DFT results

## subsurface interstitial N under the W(110) surface, the most weakly bound atom of an adsorbed layer of 10.5 N atoms/nm² (6 per cell), with the others left on the surface, most stable site up to 2.15 Å deep
rev-vdW-DF2 results
remark: this method missed its lab check on pure metals
energy relative to N on the surface: 0.48 eV

## nitrogen interstitial in the subsurface region of Mo(100), the most weakly bound atom of an adsorbed layer of 5.0 N atoms/nm² (4 per cell), with the others left on the surface, most stable site up to 2.15 Å deep
r2SCAN+rVV10 on rescaled rev-vdW-DF2 geometries results
remark: the same calculation in rev-vdW-DF2 missed its lab check on pure metals
energy relative to N on the surface: 2.49 eV